DFT results

When a (11-20)-oriented surface of In5N3P2 (R3m, no. 160) (slab thickness = 7.5 Å) is calculated with r2SCAN+D3(BJ)-ATM, the conduction band minimum below the vacuum level is 4.6 eV. When a (010)-oriented surface of SrVO3 (P21/m, no. 11) (slab thickness = 4.0 Å) is calculated with r2SCAN+D3(BJ)-ATM, the conduction band minimum below the vacuum level is 1.9 eV. When a (010)-oriented surface of PtNi2Ag3O6 (C2/m, no. 12) (slab thickness = 9.0 Å) is calculated with DFT-HSE06 (remark: doubtful), the conduction band minimum below the vacuum level is 5.6 eV. When a (101)-oriented surface of La3Ta2N6 (I4/mmm, no. 139) (slab thickness = 7.9 Å) is calculated with DFT-r2SCAN, the conduction band minimum below the vacuum level is 2.3 eV. When a (10-10)-oriented surface of CaAuSb (P63mc, no. 186) (slab thickness = 4.0 Å) is calculated with DFT-HSE06, the conduction band minimum below the vacuum level is 3.3 eV. When a (001)-oriented surface of Cs2PdH2 (Pnnm, no. 58) (slab thickness = 16.3 Å) is calculated with optB88-vdW, the conduction band minimum below the vacuum level is 1.6 eV. We ran DFT-PBEsol on the (001) surface of Sr2CuP2O8 (C2/m) (18.8 Å film) (remark: not the ground state) and found that its conduction band minimum below the vacuum level is 5.0 eV. When a freestanding sheet of SiC (R3m, no. 160) (2-layer) is calculated with rVV10 (remark: doubtful), the conduction band minimum below the vacuum level is 2.8 eV. When SiC (α (hexagonal), P63mc) is measured, the electron affinity is 3.3 eV. We ran r2SCAN+D3(BJ) on a neutral Li vacancy defect in a sheet of LiSnBr3 (20-atom supercell) (remark: doubtful) and found that its conduction band minimum below the vacuum level is 5.9 eV. We ran DFT-HSE06 on a (11-20)-oriented surface of MgPb3SnS5 (R3m, no. 160) (slab thickness = 8.1 Å) (remark: doubtful: the cells may differ in a second way, such as a distortion that only some of them made, so their differences needn't come from the stated change) and found that its conduction band minimum below the vacuum level is 2.9 eV. When a (100)-oriented surface of Sr2HfS4 (Pbam, no. 55) (slab thickness = 10.9 Å) is calculated with HSE12s+SOC, the conduction band minimum below the vacuum level is 3.4 eV. When a (010)-oriented surface of K2HgTe2 (C2/m, no. 12) (slab thickness = 7.0 Å) is calculated with DFT-PBEsol, the conduction band minimum below the vacuum level is 3.0 eV.